Computed values

[r2SCAN meta-GGA] indium phosphide, Se_P-P_In pair, charge +1, C3v symmetry, local vibrational mode: the 3rd highest of 5, mostly of atoms other than the defect's P, 2-fold degenerate, in a phonon gap (remark: its lab check passed, but had no case like this): ω_harm = 282 cm⁻¹, harmonic vibrational frequency (64-site supercell, single k-point) = 280 cm⁻¹
[PBEsol on r2SCAN geometries] Sn atom inserted into amorphous ZrO₂, q = +4, cell-to-cell mean (remark: not checked against measurements; a learned potential made the glass; a saddle is unconfirmed; a lower path may be missing): effective migration barrier over 10 Å, measured from the lowest site = 4.34 eV
[HSE06+D3(BJ)] O dangling bond (backed by one Si) with added H near the interface of amorphous SiO2 on monolayer MoS2, at a depth of 0.7 Å in amorphous SiO₂ from interface 2 (remark: one site in one model; includes a wider rearrangement of the stack; the defect moves or rebonds away from this site; a lower structure may be missing; this method missed its lab check): binding energy (positive if bound) relative to interstitial H 5.1 Å into the amorphous SiO2 (Fermi level at the VBM of monolayer MoS2) = 1.55 eV
[r2SCAN-D4/SMD//B3LYP-D4] the aqueous cleavage of the Si-N bond of Si(NH2)3-NHSiH3 (a cluster model of silicon nitride) by HF with H3PO4, 3 further explicit waters, etchant at 1 mol/L, its parts already together, associative path (remark: this method missed its lab check): free-energy difference at 25 °C (fifth transition state, with Si–N cleavage, minus separated reactants) = -91.8 kJ mol⁻¹